Task: estimate the PBE result for La3Co2Sn7 in #65.
Answer: bulk modulus 72 GPa

Task: estimate the r²SCAN result for Zr2Be3Zn in #194.
Answer: bulk modulus 112 GPa

Task: estimate the r²SCAN result for SrRu2Ge2 in I4/mmm.
Answer: bulk modulus 83 GPa

Q: What does PBE give for BeAlB in #216?
A: The bulk modulus is 141 GPa.

Task: estimate the PBE result for MgAu6Ga2 in #189.
Answer: bulk modulus 106 GPa

Q: What does r2SCAN+rVV10 give for InAl2Cl5F2 in #12?
A: The bulk modulus is 28 GPa.

Task: estimate the PBE result for B2 GdMg.
Answer: bulk modulus 37 GPa

Task: estimate the r²SCAN result for cubic Laves phase HfNi2.
Answer: bulk modulus 195 GPa

Task: estimate the r²SCAN result for HfFeAs in Pnma.
Answer: bulk modulus 146 GPa

Q: What does r²SCAN give for NbCrB4 in #65?
A: The bulk modulus is 271 GPa.

Q: What does PBE give for zirconium disilicide in #63?
A: The bulk modulus is 126 GPa.

Task: estimate the r²SCAN result for LiMgB in #194.
Answer: bulk modulus 44 GPa

Task: estimate the r²SCAN result for Mg2Ru3IrSi2 in #115.
Answer: bulk modulus 219 GPa

Task: estimate the r²SCAN result for Na3Gd3Hg2O8 in #12.
Answer: bulk modulus 58 GPa

Task: estimate the r²SCAN result for KCo2In9 in #191.
Answer: bulk modulus 57 GPa

Task: estimate the PBE result for Si5B2Se in I-42m.
Answer: bulk modulus 102 GPa

Task: estimate the r2SCAN+rVV10 result for Lu2MgSe4 in #119.
Answer: bulk modulus 65 GPa

Task: estimate the r²SCAN result for Mg2Ni3P in #166.
Answer: bulk modulus 144 GPa

Q: What does r2SCAN+rVV10 give for AgAuIn2Se4 in #7?
A: The bulk modulus is 37 GPa.

Q: What does r²SCAN give for CaNi2Zn3 in P6/mmm (no spin)?
A: The bulk modulus is 98 GPa.

Task: estimate the r²SCAN result for Fe3NiZnB4 in #44.
Answer: bulk modulus 213 GPa

Task: estimate the PBE result for TmPt3B in #99.
Answer: bulk modulus 186 GPa

Task: estimate the r²SCAN result for MnRu2P in Fm-3m.
Answer: bulk modulus 250 GPa

Q: What does r2SCAN+rVV10 give for RbZn2Sb2 in #139?
A: The bulk modulus is 31 GPa.